With ωB97X-D3(BJ), we obtain for the gas-phase reaction Ru(C2H5)Cp(CO)2 + Si(OH)(OSiH3)3 → Ru(OSi(OSiH3)3)Cp(CO)2 + C2H6 (second reactant: a molecular model of a lone silanol; surface modeled: silica) an entropy change at 298 K and 1 bar from the separated reactants to the singlet activated complex of step 2 of 2 of -206.8 J/(mol K) and a zero-point correction to the barrier measured from the separated reactants for step 2 of 2 on the singlet pathway of 0.7 kJ/mol.

Calculations on the gas-phase silylation Ir(hfac)(CO)2 + SiH4 → Ir(SiH3)(CO)2 + Hhfac (Hhfac: hexafluoroacetylacetone (enol), hfac: hexafluoroacetylacetonate) with ωB97X-D3(BJ) yield an entropy change at 298 K and 1 bar from the separated reactants to the singlet activated complex of step 2 of 2 of -131.9 J/(mol K) and a zero-point correction to the barrier measured from the separated reactants for step 2 of 2 on the singlet pathway of -1.9 kJ/mol.

Calculations on the gas-phase ligand exchange Ta((CH3)3CN)(N(CH3)2)3 + SiH2Cl2 → Ta((CH3)3CN)(N(CH3)2)2Cl + SiH2ClN(CH3)2 with ωB97X-D3(BJ) yield an entropy change at 298 K and 1 bar from the separated reactants to the singlet activated complex of step 1 of 2 of -193.7 J/(mol K) and a zero-point correction to the barrier measured from the separated reactants for step 1 of 2 on the singlet pathway of 7.2 kJ/mol.